orthorhombic ordered Al0.5Ga0.5N (Cmmm); MACE-MPA-0 (machine-learned potential); largest normal-mode wavenumber at the simulation cell's Brillouin-zone center 765.0 cm⁻¹; ΔE_mix vs. P42/mnm GaN and P42/mnm AlN -3.091 meV/atom
rhombohedral Sr3W2O9 (R-3m); r2SCAN; largest normal-mode wavenumber at the simulation cell's Brillouin-zone center 902.7 cm⁻¹